low-density non-crystalline InGaZnO4 (mass density 5.24 g/cm³), O atom (neighbours Ga at 1.83 Å (which has 4 O), Ga at 1.89 Å (5 O), Ga at 1.95 Å (5 O)), pristine structure from quench run 1, 1 eV line broadening, absolute energy scale set by the measured peak of ZnO / LAK with a full core hole on r²SCAN geometries (remark: not checked against measurements; a learned potential made the glass) / σ_peak (O K-edge absorption, 1st of 3 peaks): 1.21 Mb / oxygen K-edge photoabsorption cross section at peak 2 of 3: 0.76 Mb / peak absorption cross section σ_peak at the oxygen K edge (3rd peak out of 3): 0.74 Mb
a-InGaZnO (In:Ga:Zn = 1:3:6), O atom (of a hydroxyl; neighbours Ga at 1.85 Å (which has 5 O), Ga at 2.04 Å (5 O); H at 0.982 Å; 0.98 Å from the defect) at interstitial H (charge +1; as a hydroxyl; nearest metals Zn at 2.4 Å, Ga at 2.4 Å, Ga at 2.5 Å, Ga at 2.5 Å and Zn at 2.6 Å), broadened by 1 eV, energy scale aligned to the experimental peak of ZnO / LAK with a full core hole on r²SCAN geometries (remark: not checked against measurements; a learned potential made the glass; includes a lasting rearrangement of the glass) / oxygen K-shell absorption cross-section σ at the spectrum's only peak: 1.47 Mb
a-InGaZnO (In:Ga:Zn = 1:1:4), O atom (neighbours Ga at 1.83 Å (which has 4 O), Zn at 2.00 Å (4 O), Ga at 2.07 Å (5 O), Zn at 2.07 Å (5 O)), 1 eV broadening applied, energies calibrated with the experimental ZnO peak, for defect-free quenched realization 2 after reorganising to a lower-energy structure / LAK with a full core hole on r²SCAN geometries (remark: not checked against measurements; a learned potential made the glass) / σ_peak (O K-edge absorption, 1st of 3 peaks): 1.17 Mb / oxygen K-edge photoabsorption cross section at peak 2 of 3: 0.72 Mb / peak absorption cross section σ_peak at the oxygen K edge (3rd peak out of 3): 0.39 Mb
a-InGaZnO (In:Ga:Zn = 1:1:2), O atom (of a hydroxyl; neighbours Zn at 1.97 Å (which has 4 O), In at 2.13 Å (6 O); H at 0.986 Å; 0.99 Å from the defect) at interstitial H (charge +1; as a hydroxyl; nearest metals Zn at 2.6 Å, In at 2.6 Å, In at 2.8 Å, Zn at 2.8 Å and Ga at 3.0 Å), broadened by 1 eV, energy scale aligned to the experimental peak of ZnO / r²SCAN with half a core hole (remark: not checked against measurements; a learned potential made the glass) / σ_peak (O K-edge absorption, 1st of 3 peaks): 0.83 Mb / oxygen K-edge photoabsorption cross section at peak 2 of 3: 1.43 Mb / peak absorption cross section σ_peak at the oxygen K edge (3rd peak out of 3): 0.47 Mb